GFN1-xTB (tight binding) predicts that TaNb2ZrS8 (P-6m2) (remark: doubtful: it relaxed to a cell whose proportions differ from the given one's by over 8%) has a calculated band gap of 0.00 eV.

PBEsol gives CmPt₂ (Fd3̄m) a lattice constant a of 7.629 Å, a density of 19.06 g/cm³, a mean distance to the nearest neighbour of 2.852 Å, a shortest distance from Pt to its first shell of neighbours of 2.697 Å and a longest distance from Pt to its first shell of neighbours of 2.697 Å.